Relaxed structures from a DFT study of the gas-phase ligand exchange Sc(Me-amd)Cp2 + SiH3N(CH3)2 → Sc(N(CH3)2)Cp2 + SiH3N(C(CH3)(NCH3))(CH3); Me-amd: N,N'-dimethylacetamidinate

They can include metastable forms and fragments. Learned potentials proposed many of the starting structures.

An intermediate (16 C, 28 H, 3 N, 1 Sc and 1 Si atoms, singlet), relaxed in ωB97X-D3(BJ):
49
pbc="F F F"
Sc 0.858 0.023 0.699
C -2.888 0.347 -2.339
H -3.689 -0.389 -2.536
H -2.358 0.497 -3.289
H -3.357 1.307 -2.069
N -1.932 -0.103 -1.337
C -2.26 -0.048 -0.054
C -3.7 0.177 0.369
H -3.812 1.149 0.875
H -4.004 -0.6 1.085
H -4.393 0.144 -0.477
N -1.329 -0.221 0.873
C -1.762 -0.323 2.261
H -0.888 -0.289 2.924
H -2.423 0.504 2.572
H -2.285 -1.274 2.469
C 2.574 -1.173 2.115
H 3.284 -0.596 2.705
C 2.749 -1.591 0.779
H 3.628 -1.4 0.163
C 1.595 -2.33 0.398
H 1.422 -2.812 -0.563
C 0.708 -2.346 1.493
H -0.276 -2.813 1.502
C 1.305 -1.618 2.552
H 0.883 -1.454 3.544
C 2.455 1.787 1.439
H 3.502 1.518 1.575
C 1.434 1.718 2.422
H 1.556 1.383 3.452
C 0.234 2.18 1.833
H -0.734 2.254 2.325
C 0.501 2.509 0.487
H -0.227 2.885 -0.229
C 1.878 2.27 0.246
H 2.413 2.443 -0.687
C 2.107 -0.422 -2.187
H 2.851 0.32 -1.851
H 2.422 -1.415 -1.861
H 2.099 -0.426 -3.291
N 0.772 -0.072 -1.656
C 0.38 1.169 -2.363
H 0.217 0.964 -3.436
H -0.538 1.585 -1.945
H 1.178 1.92 -2.289
Si -0.498 -1.389 -1.992
H -1.016 -2.283 -0.916
H 0.565 -2.377 -2.483
H -1.199 -1.288 -3.308
